Calculated properties

compound  space group  theory  result
Ti3GaC (titanium gallium carbide)  No. 221  vdW-DF  lowest optical phonon at the zone centre (negative if imaginary) 138.9 cm⁻¹
B2 lanthanum monoarsenide  -  HSE  calculated band gap 0.0 eV
intermetallic Mg4Pd3Zn  No. 166  HSE  calculated band gap 0.0 eV
Fe2NiAlC  P4/mmm  DFT-LDA  energy of formation -0.3 eV/atom